Computed values

[GGA-PBEsol] AlGaNAs (P3m1): density of states within about 0.2 eV of the Fermi level = 0.150 states/eV per atom
[GGA-PBE] NaAsNI (R3m): calculated smallest direct gap = 0.981 eV